MgCdTe<sub>2</sub> (space group R3m, No. 160); PBE; lowest zone-center optical phonon frequency (negative if imaginary) 33.50 cm^-1
Ni2ReSn (space group #225); LDA (remark: doubtful); lowest zone-center optical phonon frequency (negative if imaginary) 150.6 cm^-1